First-principles data

Compound  Space group  Method  Remark  ΔE_mix vs. Fm3̄m CeO₂ and Fm3̄m CeS₂ [meV atom⁻¹]
Ce₄S₅O₃  P4̄3m  SevenNet-0 (machine-learned potential)  doubtful: the cell and its end members may not have kept one structure  331.5